Computed values

| compound | space group | case | functional | result |
|---|---|---|---|---|
| Si6C5Ge | Cm | +3% shear strain between [100] and [010] | PBE | mean distance to the nearest neighbour 1.930 Å; shortest distance from Si to its first shell of neighbours 1.859 Å; longest distance from Si to its first shell of neighbours 2.029 Å |
| Ni | P6_3/mmc | without spin polarization | LDA | density of states at the Fermi level 3.819 states/eV per atom; mean Fermi velocity 1.248 10⁵ m/s |
| RhCo | Fd-3m | - | MACE-MPA-0 (machine-learned potential) | volume 13.0 Å³/atom |
| Ba2SrHfTi2O9 | Cmmm | biaxially strained by +1% in the (001) plane | PBE | volume 13.6 Å³/atom |
| BaCuTiO4 | I4mm | at 4 GPa | MACE-MPA-0 (machine-learned potential) | volume 12.8 Å³/atom |
| antifluorite Li2Se | Fm-3m | - | GW (G0W0 from PBE) | theoretical smallest direct gap 5.129 eV |
| CoCu | Pmmn | - | PET-OMat-S (machine-learned potential) | bulk modulus 166 GPa |
| Pb2ZrGeO6 | I4mm | Amm2 order with 100% unlike pairs | vdW-DF-cx | mean electron mass 0.28 m_e |